Simulation summary

- F-43m GaP(110) on R-3c AlF3(10-14): r2SCAN+rVV10 work of separation 0.68 J/m², shortest distance across 2.03 Å, interface dipole -1.49 eV
- Pm-3m MgAu(110) on Cmmm Nb5B6(010): r2SCAN+rVV10 work of separation 2.79 J/m², shortest distance across 2.70 Å, contact potential 0.02 eV